DFT results

[r²SCAN+rVV10 on rev-vdW-DF2 geometries] adsorbate-free Co(0001) surface, ordered monolayer of the sulfonic acid C4H10O3S (R-SO3H → RSO3* + ½ H2, R = butyl), coverage 4.76 molecules nm⁻², 1 per surface cell (remark: this kind of calculation missed its lab check; such changes were mostly too negative): change in work function on coating = -0.78 eV
[optB88-vdW//rev-vdW-DF2] Co(Me-amd) adsorbed on Co/Si-terminated CoSi2(110), Me-amd: N,N'-dimethylacetamidinate (remark: the same calculation in rev-vdW-DF2 missed its lab check): formation energy (against Co(s), CH4(g), NH3(g) and H2(g)) = 1.96 eV
[RPBE ΔSCF on r²SCAN+rVV10 geometries] bare Mo(110) slab, Si atom (bonded to 2 H, and to 3 Mo of the surface) of intact adsorbed SiH4, surface coverage 0.89 nm⁻² (remark: its lab check passed, but had no case like this; partly dissociated, with a bond stretched by over 18%; at best metastable, as a reacted form is lower): core-level Si 2p3/2 binding energy (from the Fermi level, calibrated to one measured line) = 100.13 eV
[DFT (r2SCAN)] amorphous In-Ga-Zn oxide (In:Ga:Zn = 2:1:3), Ga atom (bonded to 5 O; 3.82 Å from the defect) at interstitial H (charge -1; as H on metal; nearest metals In at 1.8 Å, In at 2.5 Å, In at 2.9 Å, In at 3.2 Å and Zn at 3.3 Å) (remark: not checked against measurements; a learned potential made the glass; usually not the lowest form at this charge; without the cell's charged background, about 0.2 eV higher per unit of positive charge; with the core hole its sign may differ): initial-state Ga 1s binding-energy shift (relative to its element's mean in the defect-free film) = -0.09 eV, initial-state Ga 1s binding-energy shift (relative to the same atom without the defect) = 0.00 eV
[RPBE ΔSCF on r²SCAN+rVV10 geometries] bare Ru(0001) slab, surface Ru atom (bonded to 9 Ru, and to S of the adsorbate; level with the adsorbate-free surface's top heavy atom; one of 2 alike) beside reacted HexSH (split into C6H13S (on Ru) and H (on Ru)), surface coverage 0.99 nm⁻² (remark: its lab check passed, but had no case like this; other products may be lower): core-level Ru 3d5/2 binding energy (from the Fermi level, calibrated to one measured line) = 279.72 eV, core-level Ru 3d5/2 binding-energy shift (relative to the substrate's own line) = -0.28 eV
[r²SCAN ΔSCF] In2O3 in the amorphous phase, In atom (with a share of the trapped electrons; neighbours O at 2.12, 2.17, 2.20 and 2.26 Å; nearest metal In at 3.04 Å; 4.05 Å from the defect) at interstitial H (charge -1; as a hydroxyl; nearest metals In at 2.6 Å, In at 2.7 Å, In at 2.8 Å, In at 2.9 Å and In at 2.9 Å) (remark: not checked against measurements; a learned potential made the glass; it may ionize in a larger cell; metals trap two of the electrons, and in HSE06 such forms are almost never as stable as charge +1; includes a lasting rearrangement of the glass; without the cell's charged background, about 0.2 eV higher per unit of positive charge): core-level In 3d binding-energy shift (relative to its element's mean in the defect-free film) = -0.50 eV
[DFT (r2SCAN)] hafnon (HfSiO4), complex of H at an interstitial site and H at an interstitial site (H_i–H_i), charge 0, C2 symmetry, atom: the other of the defect's two H, with 1 H and 1 Hf as neighbours: bond angle H-H-Hf = 80 degrees
[transition-state theory on r²SCAN+rVV10] Cl-terminated Si(100)-(2×1) (one Cl per dimer atom), etch step (*Si)2(*SiCl)SnCl + Cl2(g) → (*Si)(*SiCl)SnCl2 + *SiCl (Cl2 breaking the Sn-Si back bond; Sn in place of the reacting Si atom), cell area 1.18 nm² (remark: this method missed its lab check on barriers; a higher saddle may lie on the way; a lower path may exist): log10 of the rate of crossing the barrier in s⁻¹ (from the gas at 1 Torr, per free site, 25 °C) = -3.4, log10 of the rate of crossing the barrier in s⁻¹ (from the gas at 1 Torr, per free site, 250 °C) = -1.1, log10 of the rate of crossing the barrier in s⁻¹ (from the gas at 1 Torr, per free site, 600 °C) = 0.3, log10 of the rate constant of crossing the barrier in s⁻¹ (from the adsorbed state, 25 °C) = 3.0, log10 of the rate constant of crossing the barrier in s⁻¹ (from the adsorbed state, 250 °C) = 6.6
[DFT (r2SCAN)] amorphous In-Ga oxide (In:Ga = 1:1), In atom (with a share of the trapped electrons; neighbours O at 2.15, 2.24, 2.24, 2.30 and 2.44 Å; nearest metal Ga at 2.68 Å; 2.86 Å from the defect) at interstitial H (charge -1; as a hydroxyl; nearest metals Ga at 2.4 Å, Ga at 2.5 Å, Ga at 2.5 Å, Ga at 2.8 Å and In at 2.9 Å) (remark: such values missed their lab check, which had only other elements; a learned potential made the glass; it may ionize in a larger cell; metals trap two of the electrons, and in HSE06 such forms are almost never as stable as charge +1; includes a lasting rearrangement of the glass): quadrupole coupling C_Q of ¹¹⁵In = -298 MHz, field-gradient asymmetry η = 0.75
[B2GP-PLYP-D3(BJ)//ωB97X-D3(BJ)] gas-phase dissociative ionization e⁻ + Mo(O)MeCl → MoMeCl + O⁺ + 2 e⁻ (remark: not checked against measurements): thermochemical threshold energy at 0 K = 20.53 eV
[rev-vdW-DF2//PBE0-D3(BJ)] gas-phase reaction Al(C2H5)2Cl → Al(C2H5)2 + Cl (remark: not checked against measurements): reaction enthalpy at 298 K = 493.6 kJ/mol
[optB88-vdW//r²SCAN+rVV10] a-MoO3 with 4.1 OH/nm² (Mo native oxide model), MoOCl4 adsorbed, surface cell area 1.46 nm² (remark: not checked against measurements; one patch of a glass that a learned potential made): molecular adsorption energy (negative if bound) = -0.98 eV
[PBEsol ΔSCF on r²SCAN+rVV10 geometries] amorphous Al2O3 with 7.2 OH per nm², O atom (in CO2; bonded to C, and to Al of the surface) of reacted CO2 (turned into CHO3 (with OH from the slab, on Al)), coverage 0.90 per nm² (remark: not checked against measurements; one small patch, and a learned potential made the glass; the surface is metastable, as it has a lower form; other products may be lower): core-level O 1s binding-energy shift (relative to O bonded to C in gaseous CO2) = -3.69 eV
[B2GP-PLYP-D3(BJ)//ωB97X-D3(BJ)] the gas-phase dissociation HCO → CO + H (remark: not checked against measurements): bond dissociation energy at 0 K = 0.67 eV
[DFT (PBEsol)] a single Rh adatom at an A step (with a square microfacet), with W in every second site of its edge, of Rh(111) (remark: the added element's arrangement is assumed): energy at the step's foot relative to the terrace = -1.659 eV
[RPBE on r²SCAN+rVV10 geometries] single Bi atom on freestanding 1T-PtS2 monolayer with two S vacancies at nearest sites on opposite faces (remark: not checked against measurements; the empty opening is metastable; leaving the opening costs more): barrier to pass through the sheet from where it lands = 2.22 eV
[DFT (r2SCAN)] cubic Y2O3 (Ia-3), Hf on Y's site, charge +1, on the Y site with 6 O at 2.25 to 2.33 Å (remark: such values missed their lab check): initial-state O 1s binding-energy shift from the perfect crystal (mean over 4 atoms 2.1 Å from the defect's centre) = 0.62 eV, initial-state O 1s binding-energy shift from the perfect crystal (mean over 2 atoms 2.2 Å from the defect's centre) = 0.53 eV, initial-state O 1s binding-energy shift from the perfect crystal (mean over 2 atoms 4.0 Å from the defect's centre) = 0.25 eV
[r²SCAN+rVV10] pristine (101) facet of anatase TiO2, C atom (bonded to H and 2 O) of intact adsorbed HCOOH, surface coverage 0.86 nm⁻²: bond length C-H = 1.10 Å, shortest bond length C-O = 1.23 Å, longest bond length C-O = 1.29 Å, height above the adsorbate-free surface's top heavy atom = 2.1 Å
[HSE06 (partly with r²SCAN force constants) + T-matrix and Boltzmann transport] B1 MgO, Co replacing Mg (Co_Mg), charge state +1, free-carrier scattering neglected (remark: the same calculation in r2SCAN missed its lab check on dopants that give free carriers; the defect's scattering is probably a little low): threshold defect concentration (lowering the lattice thermal conductivity at 300 K by 10%) = 7.3e+19 cm⁻³
[ωB97M-V/SMD//B3LYP-D4 with 12 explicit outer waters] ZrCl6²⁻ (aq), singlet state, octahedral geometry: total intrinsic atomic orbital charge on the outer waters = -0.22 e
[r²SCAN+rVV10//rev-vdW-DF2] the reaction SiI3N(CH3)2* → N(CH3)2* + SiI3* on Si-terminated NbSi2(10-12) (remark: the same calculation in rev-vdW-DF2 missed its lab check; only an estimate, as no saddle converged; further bonds break past the saddle): activation barrier from the adsorbed reactant = 0.30 eV, energy of the transition state relative to the gas-phase reactant = -0.73 eV
[rev-vdW-DF2] α-cristobalite SiO2(101) with a single-silanol density of 4.9 nm⁻², band of the O-H stretch of OH bonded to Si (one mode per cell) at the reacting site after the step O-H* + SiH3(NiPr2) → O-SiH3* + HNiPr2, 1.6 nm² surface cell (remark: the product may have lower forms): mean length of the stretching bonds = 0.973 Å
[one-shot HSE06 on r²SCAN+rVV10 orbitals and geometries] wurtzite AlN (10-10) slab model (space group P63mc, 6 cation layers, no substrate), 2×1 lateral supercell (A = 31 Å²), top and bottom surfaces each carrying 1 H2O (remark: not checked against measurements; sensitive to the arrangement of H): change in ionisation energy from the bare film (from the bulk band edge, mean of both faces) = -1.50 eV
[ωB97X-D3(BJ)] gaseous CoCl2(PH3)⁺, quintet, cation of: dichloro(phosphine)cobalt (remark: a ground state's spin is unsure): Co-Cl distance (center to ligand) = 2.045 Å, Co-P distance = 2.404 Å, Cl-Co-Cl angle = 146 degrees, smallest Cl-Co-P angle = 106 degrees, largest Cl-Co-P angle = 107 degrees